{"formula": "Cs2TeI6", "sg": "Fm-3m", "xc": "r2SCAN+rVV10", "density [g/cm³]": 4.81, "energy above competing phases [meV/atom]": -82, "cohesive energy [eV/atom]": 2.37, "measured": "density = 4.83 g/cm³ (K2PtCl6 type, calculated from X-ray cell, X-ray powder diffraction)"}
{"formula": "Sc-Os-Sn compound ScOsSn", "sg": "No. 189", "case": "element: Sn", "xc": "a learned potential, harmonic, on a structure that the potential relaxed and DFT didn't", "lowest optical phonon at Γ (negative if imaginary) by a learned potential [cm⁻¹]": 79, "highest phonon at Γ without the LO shift by a learned potential [cm⁻¹]": 260, "lowest phonon among the waves that double the cell (negative if imaginary) by a learned potential [cm⁻¹]": 45, "most imaginary phonon (negative, or 0 if there is none) by a learned potential [cm⁻¹]": 0, "top of the phonon spectrum by a learned potential [cm⁻¹]": 262, "mean phonon frequency by a learned potential [cm⁻¹]": 157}
{"formula": "NaAlSeS", "sg": "No. 33", "xc": "r2SCAN+rVV10", "net moment [μB/atom]": 0.00}
{"formula": "La2NBr2F", "sg": "No. 72", "xc": "r2SCAN", "energy of formation [eV/atom]": -2.76}